When CrAsS3 (Pnma) (at 300 K) is calculated with r2SCAN+rVV10, the lattice thermal conductivity (a) is 2.3 W/(m K), the lattice thermal conductivity (b) is 16 W/(m K) and the lattice thermal conductivity (c) is 1.6 W/(m K).
We ran r²SCAN on CaHgO2 (R-3m) (at 300 K) and found that its lattice thermal conductivity (a) is 14 W/(m K), its lattice thermal conductivity (b) is 14 W/(m K) and its lattice thermal conductivity (c) is 22 W/(m K).